- CaFeSi2O6 in C2/c, O 1s core level, reference: IrO2, in space group 136: DFT (r2SCAN) binding energy from the valence band top 532.58 eV, binding energy shift 2.58 eV, initial state part of the shift 0.14 eV, screening part of the shift 2.44 eV
- Sr2Zn2Sb3 in C2/m, zinc 2p core state, reference: zinc, in space group 194: DFT (r2SCAN) binding energy from the valence band top 1022.20 eV, binding energy shift 0.40 eV, initial state part of the shift -0.14 eV, screening part of the shift 0.54 eV
- T′-La2CuO4 in I4/mmm, O 1s core level, reference: IrO2, in space group 136: DFT (r2SCAN) binding energy from the valence band top 527.69 eV, binding energy shift -2.31 eV, initial state part of the shift -3.22 eV, screening part of the shift 0.91 eV
- tetragonal CaWO4, tungsten 4f core state, reference: tungsten, in space group 229: DFT (r2SCAN) binding energy from the valence band top 32.60 eV, binding energy shift 1.20 eV, initial state part of the shift -0.78 eV, screening part of the shift 1.98 eV